Task: estimate the r2SCAN+SOC result for tetragonal TiRh2Si (No. 139).
Answer: density of electronic states g(E) within roughly 0.2 eV on either side of the Fermi level 0.385 states/eV per atom and average Fermi velocity 2.916 10⁵ m/s

Q: What does DFT (PBEsol) give for neutral O in an interstitial position (O_i) in trigonal TaW3MoN5 (No. 156) (40-atom supercell, referenced to the pure elements)?
A: The formation energy E_f is 3.8 eV.

Q: What does HSE12 give for a Pt dopant on a Fe site (Pt_Fe) in tetragonal ScFeGe (No. 129) (sublattice concentration 1/8)?
A: The density of electronic states g(E) within roughly 0.4 eV on either side of the Fermi level is 0.272 states/eV per atom, the spin polarisation near the Fermi level is -39.68 %, the total magnetization of the cell is 20.39 μB and the largest local spin magnetic moment μ_spin is 3.116 μB.

Task: estimate the DFT (r2SCAN) result for Sn substituting for Ga (site 2 of 3) in Y2RuNi3Ga4 (P-4m2) (1 in 16).
Answer: substitutional energy 0.4 eV

Task: estimate the DFT (r2SCAN) result for neutral N in an interstitial position (N_i) in trigonal LaAl2Si2 (No. 164) (supercell of 45 atoms).
Answer: density of electronic states g(E) within roughly 0.4 eV on either side of the Fermi level 0.306 states/eV per atom

Task: estimate the PET-OMat-S (machine-learned potential) result for a (110) slab of tetragonal VCr8 (No. 139) (12.0 Å thick).
Answer: surface formation energy 3.2 J m⁻²

Q: What does DFT (PBEsol) give for MgCoCrS4 (Imma)?
A: The a-axis lattice constant is 6.970 Å, the cell parameter along the b axis is 6.979 Å and the lattice parameter c is 9.883 Å.

Q: What does SevenNet-l3i5 (machine-learned potential) give for a neutral Hg-on-Se antisite (Hg_Se) in orthorhombic Cd3HgS3Se (No. 38) (32-atom supercell, referenced to the pure elements)?
A: The formation energy E_f is 2.2 eV.

Q: What does DFT (r2SCAN) give for a Cd dopant on an In site (Cd_In) in orthorhombic InB3P2As2 (No. 38) (x_Cd = 25%)?
A: The a-axis lattice constant is 3.448 Å, the cell parameter along the b axis is 7.209 Å, the lattice parameter c is 10.34 Å, the ⟨dNN⟩ (dopant site, 4-fold coordination) is 2.396 Å and the lattice volume change on a per-atom basis is -0.711 %.

Task: estimate the DFT (PBEsol) result for a Zn dopant on a Ta site (Zn_Ta) in perovskite KTaO3 (sublattice concentration 1/8).
Answer: total magnetization of the cell 3 μB and largest local spin magnetic moment μ_spin 0.272 μB

Q: What does HISS give for the (001) surface of KScTi2O6 (C2/c) (8.8 Å film)?
A: The calculated band gap Eg is 5.7 eV.

Task: estimate the DFT (r2SCAN) result for a neutral Sb-on-Ga antisite (site 2 of 3) in In2Ga3AsSb4 (Cm) (30-atom cell) (remark: doubtful).
Answer: total magnetization of the cell 0.444 μB and largest local spin magnetic moment μ_spin 0.051 μB

Task: estimate the r2SCAN+D3(BJ) result for a neutral Cu-on-Zn antisite (Cu_Zn) in cubic Cu7Zn (No. 225) (32-atom simulation cell, Cu-rich chemical potentials).
Answer: formation energy E_f -0.1 eV

Task: estimate the PBEsol+DMFT result for a (110)-cut slab of Co2Pt (t_film ≈ 7 Å, surface ∥ parent {100}_cubic, outermost Co → Fe).
Answer: largest local d moment surviving at long times in the paramagnet 2.679 μB and largest instantaneous d-electron local moment 2.868 μB

Q: What does r2SCAN+SOC give for orthorhombic SnGe2 (No. 25)?
A: The density of electronic states g(E) within roughly 0.4 eV on either side of the Fermi level is 0.065 states/eV per atom.

Q: What does optPBE-vdW give for a (100) slab of monoclinic Pd2AuAg2In2 (No. 12) (13.7 Å thick)?
A: The density of electronic states g(E) within roughly 0.2 eV on either side of the Fermi level is 0.355 states/eV per atom.

Task: estimate the hybrid DFT (HSE06) result for a (100) slab of monoclinic RbLiZnO2 (No. 12) (14.3 Å thick).
Answer: ionization energy 3.7 eV

Task: estimate the hybrid DFT (HSE06) result for a (11-20) slab of trigonal RuAgCu2 (No. 156) (8.0 Å thick) (remark: doubtful: it includes the strain energy of another functional's geometry).
Answer: surface formation energy 1.4 J m⁻²

Q: What does DFT (PBEsol) give for Al substituting for Pd in PdIn (Pm-3m) (1 in 16)?
A: The density of electronic states g(E) within roughly 0.4 eV on either side of the Fermi level is 0.333 states/eV per atom.

Task: estimate the BLYP result for a (001) slab of orthorhombic CaLaSi2 (No. 63) (6.6 Å thick).
Answer: calculated band gap Eg 0.0 eV

Task: estimate the hybrid DFT (HSE06) result for a neutral vacant Pd site (Va_Pd) (next to 1 Se and 5 Te) in monoclinic Pd2Te3Se (No. 4) (supercell of 24 atoms).
Answer: calculated electronic gap between occupied and empty levels 0.000 eV

Q: What does optB88-vdW give for a neutral H interstitial in TiNbMo6 (Amm2) (32-atom cell)?
A: The density of electronic states g(E) within roughly 0.4 eV on either side of the Fermi level is 0.600 states/eV per atom.

Task: estimate the r2SCAN+D3(BJ) result for a freestanding sheet of rhombohedral TaS2H (No. 160) (layer number N = 1).
Answer: ionization energy 6.9 eV

Q: What does DFT (PBEsol) give for a (110) slab of CsCl-type ScAg (12.0 Å thick)?
A: The calculated band gap Eg is 0.0 eV.